{"formula": "tetragonal CsSrH2F", "sg": "P4/mmm", "xc": "hybrid DFT (HSE06)", "calculated VBM–CBM gap [eV]": 3.8}
{"formula": "trigonal Ca2CdO3", "sg": "P-3m1", "xc": "PET-OMAD-S (machine-learned potential)", "average volume per atom [Å³ per atom]": 13}
{"formula": "tetragonal TiNiSi2", "sg": "P4/nmm", "xc": "DFT (PBEsol)", "calculated VBM–CBM gap [eV]": 0.0}
{"formula": "tetragonal K2NaLiSe2", "sg": "P-4m2", "xc": "DFT (r2SCAN)", "static dielectric constant ε_0": 9}
{"formula": "monoclinic InAl2P2Bi", "sg": "Cm", "xc": "DFT (r2SCAN)", "enthalpy of formation [eV per atom]": -0.4}
{"formula": "V3AlC2", "sg": "P63/mmc", "xc": "DFT (PBEsol)", "near-Fermi-level density of states (DOS, window half-width ≈ 0.4 eV) [states/eV per atom]": 0.497, "Voigt–Reuss–Hill shear modulus [GPa]": 163.5, "Hill Young's modulus E_H [GPa]": 390.2, "elastic constant C11 [GPa]": 430.7, "elastic constant C12 [GPa]": 90.10, "elastic constant C13 [GPa]": 119.8}
{"formula": "W2N", "sg": "P63/mmc", "xc": "DFT (LDA)", "enthalpy of formation [eV per atom]": -0.5, "experiment": "W2N (Fm-3m): formation enthalpy = -71.13 kJ/mol (298 K)"}
{"formula": "cubic BaMoO3", "case": "under biaxial strain of +3.6% in the (001) plane, other dimensions fixed", "xc": "DFT (PBEsol)", "near-Fermi-level density of states (DOS, window half-width ≈ 0.2 eV) [states/eV per atom]": 0.417, "elastic strain energy [meV atom⁻¹]": 41.20, "average of the two in-plane principal stresses (tension taken as positive) [GPa]": 13.47}
{"formula": "trigonal Cd6S3SeTe2", "sg": "P3m1", "xc": "PET-OMAD-S (machine-learned potential)", "elastic constant C44 [GPa]": 13.20, "ν (Hill average)": 0.362, "isotropic aggregate V_P [km/s]": 3.600, "polycrystalline transverse sound velocity [km/s]": 1.672, "θ_D^el [K]": 184.1}
{"formula": "monoclinic IO2F", "sg": "Cc", "xc": "HSE06+D3(BJ)", "remark": "doubtful: it relaxed to a cell whose proportions differ from the given one's by over 8%; without LO-TO splitting", "highest Γ-point phonon frequency [1/cm]": 921}
{"formula": "orthorhombic WVSiGe", "sg": "Pmm2", "xc": "DFT (PBEsol)", "remark": "without LO-TO splitting", "highest Γ-point phonon frequency [1/cm]": 403}
{"formula": "cubic AlP", "case": "[111] axis strained uniaxially by +3.6%", "xc": "GFN1-xTB (tight binding)", "average volume per atom [Å³ per atom]": 22}
{"formula": "monoclinic InGa3Al2As6", "sg": "Cm", "xc": "DFT (PBEsol)", "remark": "without LO-TO splitting", "highest Γ-point phonon frequency [1/cm]": 357}
{"formula": "BaLuO6I", "sg": "P312", "case": "+1% biaxial strain in the (0001) plane", "xc": "DD-r2SCANH+SOC", "calculated VBM–CBM gap [eV]": 5.9}
{"formula": "SrLa2Ag", "sg": "P4mm", "xc": "PET-OMat-S (machine-learned potential)", "average volume per atom [Å³ per atom]": 35}
{"formula": "hexagonal ZrCu3", "sg": "P6_3/mmc", "xc": "optB86b-vdW", "near-Fermi-level density of states (DOS, window half-width ≈ 0.2 eV) [states/eV per atom]": 0.767}
{"formula": "orthorhombic TiSi3C4", "sg": "Amm2", "xc": "hybrid DFT (HSE06)", "calculated VBM–CBM gap [eV]": 2.4}
{"formula": "monoclinic Cs2LaBiS4", "sg": "P2/m", "xc": "DFT (PBEsol)", "lowest ω_opt(Γ) (< 0 if imaginary) [1/cm]": 32.15, "ε_∞ (isotropic average)": 6.180, "direction-averaged n(0)": 2.486}
{"formula": "cubic Mg3Y", "sg": "Pm-3m", "xc": "hybrid DFT (HSE06)", "near-Fermi-level density of states (DOS, window half-width ≈ 0.2 eV) [states/eV per atom]": 0.677, "average Fermi velocity [10⁵ m/s]": 5.866}
{"formula": "zinc-blende BeTe", "case": "applied [110]–[001] shear of +3.38%", "xc": "PET-OMAD-S (machine-learned potential)", "mean κ_lat (T = 300 K) [W/m·K]": 83.76, "isotropic average of the lattice thermal conductivity tensor at 300 K in the absence of isotopic disorder [W/m·K]": 157.5}
{"formula": "Ge2Bi2O5", "sg": "P-3m1", "xc": "rVV10", "near-Fermi-level density of states (DOS, window half-width ≈ 0.2 eV) [states/eV per atom]": 0.101}
{"formula": "monoclinic Rb3In2I5", "sg": "C2/m", "xc": "hybrid DFT (HSE06)", "mean distance d_avg of the 6 nearest atoms from the Rb site [Å]": 3.689}
{"formula": "tetragonal MgWRh2", "sg": "P4/mmm", "case": "+3% (100) biaxial strain", "xc": "PET-OMAD-S (machine-learned potential)", "average volume per atom [Å³ per atom]": 15}
{"formula": "trigonal RbKPdC2", "sg": "P3m1", "xc": "DFT (LDA)", "calculated smallest direct gap [eV]": 1.442}
{"formula": "NiO2", "sg": "P63mc", "case": "-0.75% biaxial strain in the (0001) plane", "xc": "r2SCAN+D3(BJ)", "lowest ω_opt(Γ) (< 0 if imaginary) [1/cm]": 34.78}
{"formula": "trigonal IrPt2Al2", "sg": "P-3m1", "case": "under 20 GPa pressure", "xc": "hybrid DFT (HSE06)", "average volume per atom [Å³ per atom]": 14}
{"formula": "rhombohedral Pd3Cd", "sg": "R-3m", "xc": "DFT (LDA)", "near-Fermi-level density of states (DOS, window half-width ≈ 0.4 eV) [states/eV per atom]": 0.836}
{"formula": "tetragonal Nb3VSe2", "sg": "P4mm", "xc": "r2SCAN+D3(BJ)", "average volume per atom [Å³ per atom]": 18}
{"formula": "cubic MnFeNiGa", "sg": "F-43m", "xc": "DFT (r2SCAN)", "enthalpy of formation [eV per atom]": -0.2}
{"formula": "tetragonal TiZrBi", "sg": "I4/mmm", "xc": "TM", "calculated VBM–CBM gap [eV]": 0.0}
{"formula": "trigonal AlSiTe3", "sg": "P-31m", "xc": "optB86b-vdW", "average volume per atom [Å³ per atom]": 29}
{"formula": "In2Al2PBi3", "sg": "P3m1", "xc": "BLYP", "average volume per atom [Å³ per atom]": 36}